Q: What does r2SCAN+rVV10 give for Mg6TiO8 (Fm-3m)?
A: The enthalpy of formation is -3.14 eV atom⁻¹.

Task: estimate the DFT-HSE06 result for MgLa2SiO6 (R-3).
Answer: CBM effective mass 0.65 m0

Task: estimate the DFT-HSE06 result for KTlCu2BrCl3 (P1).
Answer: directionally averaged hole effective mass (harmonic mean) 1.441 m0, G_VRH 3.34 GPa, modulus of elasticity (Hill average) 8.81 GPa, max. Γ phonon freq. (computed cell) 383.3 cm^-1, polycrystalline Poisson's ratio ν (Hill average) 0.319 and aggregate compressional wave velocity V_P 1.821 km s⁻¹

Q: What does DFT-HSE06 give for YAuAgAl (F-43m) (on the lattice of YAuAgIn)?
A: The theoretical band gap is 0.00 eV.

Measurements on unstrained HgTe (zincblende, F-43m) find a band gap of 0.0 eV (298 K, zero-gap, direct).
Q: What does DFT-HSE06 give for HgTe (F-43m) (+0.5% biaxial strain in the (110) plane)?
A: The theoretical band gap is 0.00 eV.

Q: What does DFT (LDA) give for HfIr2Cu (P4/mmm) (remark: without LO-TO splitting)?
A: The top zone-centre optical mode is 210 cm^-1.

Q: What does DFT-r2SCAN give for Ag2AsS3 (Imm2) (-4.5% biaxial strain in the (100) plane) (remark: doubtful: the average over energy may be far from the value at the Fermi level itself, and can even change the other way)?
A: The electronic DOS in a window of about ±0.2 eV centered on the Fermi energy is 0.645 states/eV per atom.

Task: estimate the DFT-HSE06 result for ordered Sn0.25Ge0.75O2 (R-3) (remark: doubtful: the cell and its end members may not have kept one structure).
Answer: alloy formation enthalpy from the Pa-3 parent compounds SnO2 and GeO2 -11.37 meV atom⁻¹

Q: What does DFT-r2SCAN give for TiGa (Cmcm)?
A: The density is 6.137 g/cm³, the average nearest-neighbor distance is 2.588 angstrom, the a is 3.144 angstrom, the b is 10.21 angstrom, the lattice parameter c is 3.963 angstrom and the d_min(Ga–any atom) is 2.521 angstrom.

Task: estimate the vdW-DF-cx result for Mg2ScNi3 (P4/mmm).
Answer: enthalpy of formation -0.27 eV atom⁻¹

Q: What does DFT-PBEsol give for NbV2SiC4 (P3m1)?
A: The electronic DOS in a window of about ±0.2 eV centered on the Fermi energy is 0.610 states/eV per atom.

Q: What does PET-OMAD-S (machine-learned potential) give for Ba2Zn2Sb2O (P63/mmc)?
A: The G_VRH is 26.73 GPa, the modulus of elasticity (Hill average) is 67.42 GPa, the C11 is 85.65 GPa, the C12 is 42.51 GPa, the C13 is 27.90 GPa and the C33 is 64.55 GPa.

Task: estimate the PET-OMAD-S (machine-learned potential) result for MgSeO (P213).
Answer: v_t (polycrystal) 2.827 km s⁻¹ and Θ_D (elastic) 383.9 K

Q: What does AM05 give for ZrPdIn (Cmcm) (remark: doubtful: it includes the strain energy of another functional's geometry)?
A: The enthalpy of formation is -0.57 eV atom⁻¹.

Q: What does DFT-PBEsol give for ordered In0.25Ga0.5Al0.25P (I-42m)?
A: The volume is 21.4 Å³ per atom.

Q: What does r2SCAN+rVV10 give for CaPt2BP (I4mm)?
A: The volume is 14.7 Å³ per atom.

Q: What does BEEF-vdW give for CoIrAg (I4mm)?
A: The enthalpy of formation is 0.28 eV atom⁻¹.

Task: estimate the DFT-PBEsol result for Ir2Au (I4/mmm).
Answer: B_0 274 GPa

Q: What does DFT-PBEsol give for TiRu2RhAl2 (Cmmm)?
A: The B_0 is 222 GPa.

Q: What does optB86b-vdW give for SrCd3O4 (Pm-3m)?
A: The volume is 14.2 Å³ per atom.

Task: estimate the DFT-HSE06 result for PdZn3 (I4/mmm).
Answer: volume 14.3 Å³ per atom

Task: estimate the DFT-PBEsol result for RuNiCuAl2 (I4mm) (-1.2% uniaxial strain along [110]).
Answer: volume 12.3 Å³ per atom

Q: What does DFT-r2SCAN give for Ti3N (P6322) (remark: doubtful: the average over energy may be far from the value at the Fermi level itself, and can even change the other way)?
A: The electronic DOS in a window of about ±0.2 eV centered on the Fermi energy is 0.473 states/eV per atom.

Task: estimate the rev-vdW-DF2 result for ordered Ge0.5Si4.5C (Pmm2).
Answer: electronic DOS in a window of about ±0.4 eV centered on the Fermi energy 0.050 states/eV per atom